Computed values

| Compound | Symmetry | Case | Functional | Remark | Result |
|---|---|---|---|---|---|
| monoclinic La₂Y₂LuP₅ | C2/m | - | HSE06 hybrid DFT | - | theoretical band-gap energy 0.00 eV |
| LaCrF6 | Fm-3m | (001) surface, 4.2 Å film | TASK | - | maximum local spin moment 2.974 μB |
| trigonal V₂Fe | P3̄m1 | - | r²SCAN+rVV10 | - | average volume per atom 11.8 A^3/atom |
| Hf2ZrTi5N8 | R3m | - | DFT (PBEsol) | - | unit-cell parameter a 3.066 angstrom; lattice parameter c 59.86 angstrom |
| monoclinic TaNbN (010) | P2₁/m | 7.7 Å film | TM | - | work function 3.70 eV |
| TiS | P63/mmc | Zr substituting for Ti, 1 in 18 | r²SCAN+SOC | - | electronic density of states near the Fermi level (within about 0.4 eV) 0.608 states/eV per atom |
| monoclinic ordered SnS₀.₇₅SeTe₀.₂₅ | Pm | point defect V_S⁰ (site 1 of 3), 24-atom cell | HSE06+D3(BJ) | - | theoretical largest spacing between adjacent energy levels near the Fermi level 0.224 eV; theoretical highest occupied to lowest unoccupied eigenvalue gap 0.224 eV |
| tetragonal Sc₆AlSn | P4/mmm | point defect Pb_Sn, 1 in 4 | PET-OMAD-S (machine-learned potential) | - | substitutional energy 0.63 eV |
| orthorhombic Y₃As₂PO₁₂ | C222 | - | DFT (PBEsol) | doubtful: the cell and its end members may not have kept one structure | E_mix (ref. YPO₄ and YAsO₄, both P6222) 1.539 meV atom⁻¹ |
| trigonal CaIr₂O₆ (101̄1) | P3̄1m | 6.6 Å film | r²SCAN+D3(BJ)-ATM | doubtful: the cells may be in different spin or electronic states, so their differences needn't come from the stated change | theoretical band-gap energy 0.19 eV |
| tetragonal AgIn₃P₂Te₂ | P4̄m2 | point defect Sb_In (next to 2 P and 2 Te), 1 in 12 | r2SCAN meta-GGA | - | substitutional energy 2.06 eV |
| orthorhombic AlGeTe₃ | Cmc2₁ | - | DFT-LDA | - | electronic density of states near the Fermi level (within about 0.2 eV) 0.484 states/eV per atom |